* amorphous HfO₂ with 6.7 OH/nm², tetrakis(dimethylamido)hafnium adsorbed on a full inhibitor layer of benzotriazole (bound by benzotriazole + OH* → C6H4N3* + H2O; 4.2 per nm²), less one molecule per cell,, 1.19 nm² cell: transition-state theory on rev-vdW-DF2//r2SCAN+rVV10 (remark: not checked against measurements; one patch of a glass that a learned potential made; with estimated vibrations) log10 of the rate constant of molecular desorption in s⁻¹ (150 °C) 12.2
* clean (100) surface of TiN, reaction MoO2Cl2 → MoO2Cl* + Cl* at a full inhibitor layer of benzaldehyde (bound by benzaldehyde → benzaldehyde*; 2.2 per nm²), 1.78 nm² cell: rev-vdW-DF2//r2SCAN+rVV10 (remark: not checked against measurements; its electronic state is in doubt; other bonds change too; the inhibitors move aside, over an unknown barrier) reaction energy (from the separated reactants to the adsorbed products) -3.28 eV
* clean copper (111) surface, reaction Rh(acac)3 → Rh(acac)2* + acac* (Rh(acac)3 = tris(acetylacetonato)rhodium), 1.48 nm² cell, gas at 10 Pa: transition-state theory on r2SCAN+rVV10 (remark: this method missed its lab check on sticking probabilities; a lower, reacted state exists; with estimated vibrations) log10 of the net rate per site in s⁻¹, ignoring competing reactions (150 °C) 1.0, log10 of the net rate per site in s⁻¹, ignoring competing reactions (250 °C) 0.2, log10 of the net rate per site in s⁻¹, ignoring competing reactions (350 °C) -0.3, log10 of the net rate per site in s⁻¹, ignoring competing reactions (450 °C) -0.6
* bare Ru(0001), reaction HfCl4 → HfCl3* + Cl* at a full inhibitor layer of butyltrihydroxysilane (bound by Si(nBu)(OH)3 → SiC4H11O3* + ½ H2; 5.1 per nm²), less one molecule per cell,, 1.57 nm² cell: r2SCAN+rVV10 (remark: not checked against measurements; the reference layer relaxed to a lower form; the top may be a constrained point on the way into the layer) transition-state energy (relative to the separated reactants) 0.11 eV, shift of the transition-state energy by the inhibitor (inhibited less uninhibited surface, each at its best site) 2.93 eV
* clean tungsten (110) surface, reaction Hf(NMe2)4 → C8H23HfN4* + H* (by C-H scission; Hf(NMe2)4 = tetrakis(dimethylamido)hafnium) at a full inhibitor layer of FC6H4NH2 (bound by FC6H4NH2 → C6H5NF* + ½ H2; 2.7 per nm²), 1.48 nm² cell: r2SCAN+rVV10 (remark: not checked against measurements; other bonds change too) transition-state energy (relative to the separated reactants) -1.61 eV, shift of the transition-state energy by the inhibitor (inhibited less uninhibited surface, each at its best site) 2.01 eV
* amorphous SiO₂ with 4.1 OH/nm², reaction [C6H5O]* + HfCl4 → Cl* + [C6H5O]HfCl3 at a full inhibitor layer of phenol (bound by phenol + OH* → C6H5O* + H2O; 4.1 per nm²), less one molecule per cell,, 1.45 nm² cell, gas at 10 Pa: transition-state theory on rev-vdW-DF2//r2SCAN+rVV10 (remark: not checked against measurements; an unconfirmed saddle; one patch of a glass that a learned potential made; the slab has a lower form; with estimated vibrations) log10 of the net rate per site in s⁻¹, ignoring competing reactions (150 °C) -11.4, log10 of the net rate per site in s⁻¹, ignoring competing reactions (250 °C) -9.5, log10 of the net rate per site in s⁻¹, ignoring competing reactions (350 °C) -8.1